DFT results

When monoclinic BiSbCl2 (space group C2/m, no. 12) is calculated with r²SCAN+rVV10, the CBM effective mass is 0.40 mₑ. We ran r2SCAN meta-GGA on hexagonal lithium zinc antimonide (space group P63mc, no. 186) and found that its CBM effective mass is 0.28 mₑ. We ran r2SCAN meta-GGA on trigonal Ag2PdCl6 (space group P-31m, no. 162) and found that its CBM effective mass is 0.80 mₑ. When orthorhombic SiAsH (space group Cmc21, no. 36) is calculated with r²SCAN+rVV10, the CBM effective mass is 0.38 mₑ. We ran r²SCAN+D4 on monoclinic ScTeI (space group P21/m, no. 11) and found that its CBM effective mass is 1.27 mₑ. When trigonal Tl3Bi2I9 (space group P-3m1, no. 164) is calculated with r²SCAN+rVV10, the CBM effective mass is 0.28 mₑ. When rhombohedral NaAlS2 (space group R-3m, no. 166) is calculated with r²SCAN+rVV10, the CBM effective mass is 0.43 mₑ. When monoclinic FeCr2Se4 (space group C2/m, no. 12) is calculated with r2SCAN meta-GGA, the CBM effective mass is 10.96 mₑ. We ran r²SCAN+rVV10 on trigonal MgZn2As2 (space group P-3m1, no. 164) and found that its CBM effective mass is 0.19 mₑ. When monoclinic silver tetrachloroaurate (space group C2/c, no. 15) is calculated with r2SCAN meta-GGA, the CBM effective mass is 1.62 mₑ. We ran r2SCAN meta-GGA on KCrHfS4 (space group P2/m) and found that its CBM effective mass is 0.81 mₑ. We ran HSE06 with spin-orbit coupling where it matters on tetragonal spinel zinc germanate (carriers: electrons) and found that its CBM effective mass is 0.28 mₑ. We ran r2SCAN meta-GGA on monoclinic CuGa2Si2As5 (space group C2, no. 5) and found that its CBM effective mass is 0.19 mₑ. We ran r2SCAN meta-GGA on orthorhombic TlTaS3 (space group Pnma, no. 62) and found that its CBM effective mass is 0.89 mₑ. When tetragonal CaCdGe2N4 (space group I-4, no. 82) is calculated with r2SCAN meta-GGA, the CBM effective mass is 0.21 mₑ. When monoclinic AlGeSe (space group P2/m, no. 10) is calculated with r2SCAN meta-GGA, the CBM effective mass is 0.45 mₑ. When cubic indium germanate (space group Fd-3m, no. 227) is calculated with r2SCAN meta-GGA, the CBM effective mass is 0.23 mₑ. When monoclinic Ag2ZnSiO4 (space group Pc, no. 7) is calculated with r2SCAN meta-GGA, the CBM effective mass is 0.36 mₑ. When LuCrSeS (space group Cm) is calculated with r2SCAN meta-GGA, the CBM effective mass is 0.80 mₑ. When orthorhombic ScSeBr (space group Pmmn, no. 59) is calculated with r²SCAN+D4, the CBM effective mass is 1.51 mₑ. When trigonal CaMgZnP2 (space group P3m1, no. 156) is calculated with r2SCAN meta-GGA, the CBM effective mass is 0.40 mₑ. We ran r2SCAN meta-GGA on tetragonal CuAlGeSiAs4 (space group I-4, no. 82) and found that its CBM effective mass is 0.20 mₑ. We ran r2SCAN meta-GGA on orthorhombic MgB2C2 (space group Cmce, no. 64) and found that its CBM effective mass is 0.57 mₑ. When MgPH (space group Ama2) is calculated with r2SCAN meta-GGA, the CBM effective mass is 0.51 mₑ. We ran r2SCAN meta-GGA on LiSrSb (space group Pnma) and found that its CBM effective mass is 0.45 mₑ. When CaMg5SbAs3 (space group P3m1) is calculated with r2SCAN meta-GGA, the CBM effective mass is 0.38 mₑ. When cubic Tl2MnVI6 (space group Fm-3m, no. 225) is calculated with r²SCAN+rVV10, the CBM effective mass is 0.59 mₑ. When rhombohedral PbInBr3 (space group R-3, no. 148) is calculated with r2SCAN meta-GGA, the CBM effective mass is 0.99 mₑ. When CaInI3 (space group Cmcm) is calculated with r²SCAN+rVV10, the CBM effective mass is 0.58 mₑ. We ran r2SCAN meta-GGA on monoclinic In2Ga4O9 (space group C2/m, no. 12) and found that its CBM effective mass is 0.25 mₑ. When tetragonal NaHf2N3 (space group I4/mmm, no. 139) is calculated with r2SCAN meta-GGA, the CBM effective mass is 0.38 mₑ. We ran r2SCAN meta-GGA on rhombohedral PZT 50/50 (space group R3m, no. 160) and found that its CBM effective mass is 1.68 mₑ.